Computed values

| Crystal | Symmetry | Theory | Intrinsic resistivity at 300 K [μΩ-cm] |
|---|---|---|---|
| Ti2InZn | P4/mmm | PBEsol | 32.4 |